Calculated properties

According to r2SCAN+rVV10 with HSE06 band edges, an Au interstitial (Au(i)) in tetragonal MgZnSe2 (space group P-4m2) (alloy with ordered site occupancies) (remark: a lower state may be missing; a further charge may be stable) has a highest stable charge of 1 e and a lowest stable charge of -1 e.

According to HSE06 on r2SCAN geometries, an O atom (bonded to 2 In and 2 Zn; 4.00 Å from the defect) at interstitial H (charge -1; as a hydroxyl; nearest metals Zn at 2.3 Å, Zn at 2.5 Å, In at 2.6 Å, In at 2.6 Å and In at 2.8 Å) in amorphous indium zinc oxide with an atomic In:Zn ratio of 1:2 (remark: such values missed their lab check; a learned potential made the glass; it may ionize in a larger cell; metals trap two of the electrons, and in HSE06 such forms are almost never as stable as charge +1; includes a lasting rearrangement of the glass; the sign means little, as η is near 1) has a quadrupole coupling C_Q of ¹⁷O of -2.04 MHz.

According to HSE06, the Zr-O pair (Zr(Y)–O(i)) in cubic Y2O3 (S = 1/2 center of charge 0 and roughly C1 symmetry, on the Y site coordinated by 6 O at 2.28 Å on average) (remark: this charge is never the stable one) has a net spin on all the O atoms of 1.01 electrons, a net spin on all the Y atoms of 0.00 electrons and a net spin on all the Zr atoms of -0.02 electrons.

At the r2SCAN ΔSCF on r2SCAN+rVV10 geometries level, an F atom (bonded to Cl, and to Zr of the surface; one of 2 alike) of intact adsorbed ClF3 on bare monoclinic-phase ZrO2 (-111) substrate (adsorbed at a surface density of 0.75 × 10¹⁴ per cm²) (remark: not checked against measurements; at best metastable, as a reacted form is lower) shows an initial-state part of the F 1s shift (relative to F bonded to Cl in gaseous ClF3, F-Cl 1.71 Å) of -0.26 eV.

At the r2SCAN+rVV10 level, a short-circuited Ir(111)/Hf0.5Zr0.5O2(111)/Ir(111) capacitor with the film in the ferroelectric Pca2_1 phase (6 cation planes thick, ordered alloy, fcc Ir strained to fit the film, abrupt single-domain model, polarization counted from cubic fluorite, with 1/2 O added and 1/2 H added for each outermost cation at its top interface, polarized away from the top interface) (remark: not checked against measurements; includes any change in the interface's reconstruction) shows an energy change from the stoichiometric interface (relative to O2 and H2 at 0 K, uncorrected) of -2.32 eV per OH added.

According to PBEsol on HSE06 geometries, the Cd-Si pair (Cd(Ga)–Si(Ga)) in hexagonal GaN (charge +1, spin 1/2, about C1 symmetry, nucleus: Ga with 4 N at 1.92 to 1.99 Å, 1.95 Å from the atom with the most spin) (remark: the isotropic part lacks core polarization) has an isotropic ⁶⁹Ga hyperfine coupling a of -46.7 MHz and an axial ⁶⁹Ga hyperfine coupling b (A∥ = a + 2b) of 1.56 MHz.

At the HSE06 ΔSCF on r2SCAN+rVV10 geometries level, a surface O atom (bonded to 2 Hf, and to Si of the adsorbate; 0.1 Å above the adsorbate-free surface's top heavy atom) beside reacted SiMe2Cl2 (split into C2H6ClSi (on Hf and O) and Cl (on Hf)) on bare monoclinic-phase HfO2 (-111) substrate (adsorbed at a surface density of 0.76 × 10¹⁴ per cm²) (remark: its lab check passed, but had no case like this; other products may be lower) shows a core-level O 1s binding energy (from the vacuum level of the adsorbate-free surface, calibrated to one measured line) of 536.53 eV and a core-level O 1s binding-energy shift (relative to the substrate's own line) of 1.04 eV.

According to G0W0 from r2SCAN + r2SCAN relaxation energies, Nb on the Be site (Nb(Be)) in wurtzite BeO (space group P63mc) (remark: less sure for a partly filled d or f shell; an unsure finite-size correction; a charge may not be stable; the host's gap may be too narrow; not converged with the cell's size; not checked against measurements) has a transition level above valence band (-2/-3) of 9.53 eV.

According to CCSD(T)//ωB97X-D3(BJ), the gas-phase ion-pair formation e⁻ + Sb(NMe2)3 → Sb(NMe2)2⁻ + NMe2⁺ (rearranged) + e⁻ (remark: not checked against measurements) has a thermochemical threshold energy at 0 K of 7.01 eV.

At the rev-vdW-DF2//r2SCAN+rVV10 level, the etch step (*N)SiF3 + HF(g) + HF(g) → *NH + HF(g) + SiF4(g) (HF breaking the last Si-N back bond, with a second HF as the proton's relay; once the site has reacted with 2 HF) on β-Si3N4(0001) with 6.0 OH and 6.0 NH per nm² (1.50 nm² cell) (remark: r2SCAN+rVV10 missed its lab check on barriers; the surface is metastable, as it has a lower form) shows a transition-state energy (relative to the separated reactants) of 0.36 eV.

At the rev-vdW-DF2 level, a single fluorine adatom on a bare GaAs(110) surface (remark: not checked against measurements) shows an adsorption energy from the free atom (negative if bound) of -3.923 eV.

According to r2SCAN, an O atom (bonded to 2 Ga and 1 Zn at 1.81 to 1.95 Å) in amorphous In-Ga-Zn-O (In:Ga:Zn = 5:1:6) (melt-quench model no. 7, without defects) (remark: such values missed their lab check; a learned potential made the glass) has a quadrupole coupling C_Q of ¹⁷O of 5.42 MHz and a field-gradient asymmetry η of 0.73.

According to HSE06, a Mg interstitial (Mg(i)) in tetragonal ZrSiO4 (space group I41/amd) has a distance from the Mg atom to its nearest neighbour, O (charge +2) of 1.90 Å, a distance from the Mg atom to its nearest neighbour, O (charge +1) of 1.92 Å and a distance from the Mg atom to its nearest neighbour, O (charge 0) of 1.86 Å.

At the optB86b-vdW on r2SCAN geometries level, a W substitutional (W(Au)) in cubic Au (space group Fm-3m) shows a magnetic moment of W of 0 μB.

According to harmonic transition-state theory on r2SCAN+rVV10//rev-vdW-DF2, SiH2I* scission to SiH2* + I* on Si-terminated ZrSi2 (021) (axis convention c < a < b) (remark: the same calculation in rev-vdW-DF2 missed its lab check on barriers) has a log10 of the backward rate constant in s⁻¹ (300 °C, per site at unit coverages) of 3.5.

According to HSE06, Br on the O site (Br(O)) in trigonal LiNbO3 has a distance from the Br atom to its nearest neighbour, Li (charge 0) of 2.29 Å, a displacement of the Br atom from the lattice site (charge 0) of 0.37 Å, a distance from the Br atom to its nearest neighbour, Li (charge -1) of 2.30 Å and a displacement of the Br atom from the lattice site (charge -1) of 0.32 Å.

According to r2SCAN, an O atom (bonded to 3 In and 2 Ga at 2.06 to 2.54 Å) in amorphous indium gallium oxide with an atomic In:Ga ratio of 2:1 (melt-quench model no. 3, without defects) (remark: such values missed their lab check; a learned potential made the glass) has a quadrupole coupling C_Q of ¹⁷O of -2.47 MHz and a field-gradient asymmetry η of 0.82.

According to r2SCAN, cubic GaSb (space group F-43m) (stretched along [100], otherwise unconstrained) has a volume change (at 15% tensile strain) of 7.8 %, a volume change (at 17.5% tensile strain) of 9.3 %, a volume change (at 20% tensile strain) of 11.0 %, a volume change (at 22.5% tensile strain) of 12.2 %, a volume change (at 25% tensile strain) of 13.4 % and a volume change (at 27.5% tensile strain) of 14.6 %.

According to LC-ωPBE-D3(BJ)/SMD//B3LYP-D4, the process H2O + Si(OH)3(SiF3) → SiHF3 + Si(OH)4 in the aqueous phase (un-ionized molecules at 1 M in pure water, without explicit solvation) (remark: checked against only a few measurements) has a Gibbs energy of reaction at 25 °C of -125.0 kJ/mol.

According to transition-state theory on HSE06-D3(BJ)//r2SCAN+rVV10, the etch step (*O)SiF3 + Cl(g) → *O• + SiClF3(g) (Cl• breaking the last Si-O back bond, from the Si side; once the site has reacted with 1 HF) on low-temperature quartz SiO2(0001) with 9.7 F per nm² (A = 1.44 nm² per surface cell) (remark: this method missed its lab check on barriers; semilocal DFT tends to lower or remove radicals' barriers; without the halogen atom's spin-orbit coupling) has a log10 of the rate of crossing the barrier in s⁻¹ (from the gas at 1 Torr, per free site, 25 °C) of -20.5, a log10 of the rate of crossing the barrier in s⁻¹ (from the gas at 1 Torr, per free site, 250 °C) of -9.9 and a log10 of the rate of crossing the barrier in s⁻¹ (from the gas at 1 Torr, per free site, 600 °C) of -4.2.

According to RPBE//rev-vdW-DF2, IrCl(CO)3 adsorbed on Ir(111) precovered with 11.6 Al per nm² (1.03 nm² cell) (remark: the same calculation in rev-vdW-DF2 missed its lab check on clean surfaces; the surface itself rearranges; an adsorbed state may be short-lived; it may split as it lands; the search may have missed a lower arrangement of the layer) has an adsorption energy (negative if bound) of -0.93 eV and a change in adsorption energy from the clean surface (positive if weaker) of 0.63 eV.

According to RPBE//r2SCAN+rVV10, the reaction BH3(g) + H* → BH2* + H2(g) (exchange with a surface group; the two bonds swap partners) at a surface Si atom on H-passivated Si0.5Ge0.5(001)-(2×1) strained to the Si lattice constant (−2.0%) (lateral cell area of 2.36 nm²) (remark: not checked against measurements; one random arrangement of the alloy; other bonds change too) has an activation barrier (largest rise from a minimum to a saddle) of 0.62 eV.

At the r2SCAN level, the B-Mg pair (B(Si)–Mg(Si)) in 4H-SiC (4H polytype, charge -2, C1 symmetry, local vibrational mode: the 2nd highest of 3, in a phonon gap) (remark: its lab check passed, but had no case like this) shows an isotope shift of the harmonic wavenumber (¹⁰B in place of ¹¹B at the defect's B) of 4.4 cm-1.

According to B2GP-PLYP-D3(BJ)//ωB97X-D3(BJ), the gas-phase ion-pair formation e⁻ + SnF(hmds) → SnF⁻ + hmds⁺ (rearranged) + e⁻ (hmds: bis(trimethylsilyl)amido) (remark: not checked against measurements) has a thermochemical threshold energy at 0 K of 8.25 eV.

At the DD-PBE0 on HSE06 geometries level, the W-vacancy pair (W(Hf)–V(Zr)) in HfZrO4 (space group Pc) (polar orthorhombic phase, Hf and Zr in alternate (001) planes, charge -3, spin 1/2, about C1 symmetry, nucleus: O with 1 W at 2.09 Å, 2 Zr at 2.14 to 2.38 Å and 1 Hf at 2.23 Å, 2.09 Å from the atom with the most spin) shows an isotropic ¹⁷O hyperfine coupling a of 0.13 MHz, an axial ¹⁷O hyperfine coupling b (A∥ = a + 2b) of -5.07 MHz, a quadrupole coupling eQVzz/h of ¹⁷O of -1.69 MHz and a net spin on the atom (in its Voronoi cell) of 0.044 electrons.

At the r2SCAN level, the Au-C pair (Au(Si)–C(i)) in diamond cubic Si (N↑ − N↓ equivalent to 2 μB at q = +1 and 1 μB at q = 0) (remark: the same atoms are lower as another defect; the spin is unsure; such values missed their lab check) shows an emission width at 0 K (electron capture at charge +1) of 0.09 eV.

At the PBEsol level, the [1-210] symmetric tilt grain boundary with (10-13) boundary plane in hcp Ru (uniaxial strain along the GB normal at 0 K with no lateral strain, 44-site bicrystal supercell, shortest dimension 2.7 Å, 13 Å between GBs, E_cut = 450 eV, zero strain at the clean bicrystal length, positive in tension) shows a normal stress (at 0% strain) of -0.5 GPa, a normal stress (at 3% strain) of 16.4 GPa, a normal stress (at 6% strain) of 29.1 GPa, a normal stress (at 9% strain) of 37.7 GPa, a normal stress (at 10.5% strain) of 40.2 GPa and a normal stress (at 11.25% strain) of 38.7 GPa.

At the ωB97M-V/SMD//B3LYP-D4 level, the second intermediate in the aqueous cleavage of the Si-O bond of Si-OH at a corner of the cage Si4O6, whose other corners bear H (a cluster model of SiO2) by OH⁻ (3 further explicit waters, etchant at 1 mol/L, associative path; at this point: adduct) shows a Si-O Wiberg bond order (bond to the leaving group) of 0.23, an intrinsic atomic orbital charge on the central Si of 1.81 e and an intrinsic atomic orbital charge on the leaving O of -0.72 e.

According to r2SCAN, an O vacancy with added 2 F near the interface of HfO2/SiO2 on Si(001) (model 2) (0.0 Å deep in Si, interface 1, top SiO2/Si(001) interface) (remark: one site in one model; not checked against measurements) has a binding energy (positive if bound) relative to 2 separate atoms of interstitial F 6.6 Å into the Si (Fermi level at the VBM of Si) of 3.46 eV, a binding energy (positive if bound) relative to 2 separate atoms of interstitial F 6.6 Å into the Si (Fermi level at mid-gap of Si) of 4.22 eV and a binding energy (positive if bound) relative to 2 separate atoms of interstitial F 6.6 Å into the Si (Fermi level at the CBM of Si) of 4.44 eV.

According to r2SCAN+rVV10, one Xe atom in non-crystalline GeS2 (guest in the most stable position of one cell, its centre 3.81 Å from the nearest atom of the empty glass, nearest guest–host pair Xe–S at 3.88 Å) (remark: not checked against measurements; a learned potential made the glass) has a solution energy (from the free gas, negative if bound) of -0.38 eV and a zero-point correction to the solution energy of 0.01 eV.

At the ωB97M(2) with measured sublimation enthalpies level, the reaction Co(EtCp)2(g) + 14 O2(g) → Co(s) + 14 CO2(g) + 9 H2(g) (remark: the same calculation in ωB97M-V missed its lab check) shows a reaction enthalpy at 298 K of -56.58 eV.

At the ωB97M-V without VV10//ωB97X-D3(BJ) level, gaseous PdF(acac) (name: (acetylacetonato)fluoropalladium) shows a dipole moment of 6.29 D.